First-principles data

We ran r²SCAN on an O atom (of a hydroxyl; neighbours Zn at 1.95 Å (which has 4 O), Zn at 2.07 Å (4 O), In at 2.35 Å (6 O); H at 0.969 Å; 0.97 Å from the defect) at interstitial H (charge +1; as a hydroxyl; nearest metals Zn at 2.4 Å, Zn at 2.5 Å, In at 2.7 Å, Ga at 3.5 Å and In at 3.6 Å) in low-density a-InGaZnO₄ (ρ = 5.24 g/cm³) (remark: such values missed their lab check; a learned potential made the glass) and found that its quadrupole coupling C_Q of ¹⁷O is -6.51 MHz and its field-gradient asymmetry η is 0.31.